DFT results

According to LAK on r2SCAN geometries, a Zn atom (bonded to 3 O; to 4 O without the defect; 1.65 Å from the defect) at an O vacancy (charge 0; the missing O was bonded to 2 In and 2 Zn; nearest metals Zn at 1.7 Å, In at 1.9 Å, In at 2.1 Å, Zn at 2.6 Å and Zn at 3.2 Å) in non-crystalline InGaZnO₄ formed by cooling at 270 kelvin per picosecond (remark: such values missed their lab check; a learned potential made the glass) has a ⁶⁷Zn C_Q of 6.3 MHz.